DFT results

Calculations on rhombohedral Pt3 Ti2 Zn2 (R-3m, no. 166) with PBEsol+DMFT yield a maximum dynamically screened moment of a d shell in the paramagnetic state of 0.136 Bohr magnetons, a maximum short-time (τ = 0) d-shell moment of 1.586 Bohr magnetons and a mass enhancement m*/m of 1.136.
Calculations on the point defect Nb_Mg in antifluorite magnesium silicide (with 2.5% niobium) with PBEsol+DMFT yield a maximum dynamically screened moment of a d shell in the paramagnetic state of 1.188 Bohr magnetons and a maximum short-time (τ = 0) d-shell moment of 2.073 Bohr magnetons.
With PBEsol+DMFT, we obtain for Fe substituting for Co (next to 8 Al) in Co4Al3Ge (Pmmm) (1 in 16) a maximum dynamically screened moment of a d shell in the paramagnetic state of 0.292 Bohr magnetons and a maximum short-time (τ = 0) d-shell moment of 1.598 Bohr magnetons.
Calculations on monoclinic Ni1 O4 Te1 (P21/c, no. 14) with PBEsol+DMFT yield a maximum dynamically screened moment of a d shell in the paramagnetic state of 1.858 Bohr magnetons and a maximum short-time (τ = 0) d-shell moment of 1.900 Bohr magnetons.
Calculations on a tetragonal Ca1 Co4 Sn6(001) slab (I-42m, no. 121) (4.6 Å thick film) with PBEsol+DMFT yield a maximum dynamically screened moment of a d shell in the paramagnetic state of 0.482 Bohr magnetons, a maximum short-time (τ = 0) d-shell moment of 1.431 Bohr magnetons and a mass enhancement m*/m of 1.777.
Calculations on monoclinic Ca3 Cu1 O6 Rh1 (C2/c, no. 15) with PBEsol+DMFT yield a maximum dynamically screened moment of a d shell in the paramagnetic state of 0.779 Bohr magnetons and a maximum short-time (τ = 0) d-shell moment of 1.383 Bohr magnetons.
Calculations on monoclinic Co3 Ga2 Ge2 (C2/m, no. 12) with PBEsol+DMFT yield a maximum dynamically screened moment of a d shell in the paramagnetic state of 0.210 Bohr magnetons, a maximum short-time (τ = 0) d-shell moment of 1.373 Bohr magnetons and a mass enhancement m*/m of 1.365.
Calculations on PtPdNi2 (R3m) with PBEsol+DMFT yield a maximum dynamically screened moment of a d shell in the paramagnetic state of 0.623 Bohr magnetons, a maximum short-time (τ = 0) d-shell moment of 1.060 Bohr magnetons and a mass enhancement m*/m of 2.588.
Calculations on the point defect Mn_Al (next to 1 C and 3 N) in rhombohedral Al8 C3 N4 (R-3m, no. 166) (1 out of 24) with PBEsol+DMFT yield a maximum dynamically screened moment of a d shell in the paramagnetic state of 4.308 Bohr magnetons and a maximum short-time (τ = 0) d-shell moment of 4.378 Bohr magnetons.
Calculations on a tetragonal O1 P1 Rh1 Y1(100) slab (P4/nmm, no. 129) (5.9 Å thick film) with PBEsol+DMFT yield a maximum dynamically screened moment of a d shell in the paramagnetic state of 0.107 Bohr magnetons, a maximum short-time (τ = 0) d-shell moment of 1.211 Bohr magnetons and a mass enhancement m*/m of 1.072.
With PBEsol+DMFT, we obtain for tetragonal Ru1 Ta3 (P4/mmm, no. 123) a maximum dynamically screened moment of a d shell in the paramagnetic state of 0.065 Bohr magnetons, a maximum short-time (τ = 0) d-shell moment of 1.506 Bohr magnetons and a mass enhancement m*/m of 1.037.
With PBEsol+DMFT, we obtain for the neutral point defect Ir_Mn in tetragonal Ir3 Mn1 (I4/mmm, no. 139) (32 atoms per supercell) a maximum dynamically screened moment of a d shell in the paramagnetic state of 2.604 Bohr magnetons and a maximum short-time (τ = 0) d-shell moment of 3.085 Bohr magnetons.